{"compound": "CH3F adsorbed on Al/Cu-terminated η2-CuAl(001) (axes b < c < a)", "method": "rev-vdW-DF2", "shortest bond from adsorbate F to surface Al [Å]": 2.12, "longest C-H bond length within the adsorbate [Å]": 1.10, "C-F bond length within the adsorbate [Å]": 1.45}